First-principles data

1. akimotoite (MgSiO3) (R-3), +6.75% shear strain between [11-20] and [0001]: MACE-MPA-0 (machine-learned potential) strain energy per atom 12.12 meV per atom, σ_shear 6.299 GPa
2. Zn5SSe3Te (Imm2): r2SCAN (remark: doubtful) orientationally averaged effective hole mass (harmonic average) 0.321 m0
3. beryllium lithium chloride BeLi2Cl4 (I-42m): r2SCAN mean atomic volume 21.7 Å³ per atom
4. In2B3P2Sb3 (Imm2): PBEsol mean atomic volume 20.9 Å³ per atom
5. SbSO (I4/mmm): WC electronic DOS in a window of about ±0.2 eV centered on the Fermi energy 0.103 states/eV per atom
6. tantalum chromium sulfide TaCr2S6 (C2/m): HSE06 electronic DOS in a window of about ±0.4 eV centered on the Fermi energy 0.262 states/eV per atom, degree of spin polarisation around EF 54.18 %, maximum local spin moment 2.881 Bohr magnetons
7. MgRuTe (F-43m): PBEsol (remark: doubtful) e-ph coupling constant 2.662, electronic mean free path at T = 300 K 1.077 nm
8. barium iridium zinc oxide Ba2IrZnO6 (Fm-3m), +2% biaxial strain parallel to (001), zero out-of-plane strain: PBEsol+SOC (remark: not the ground state) calculated band gap Eg 0.00 eV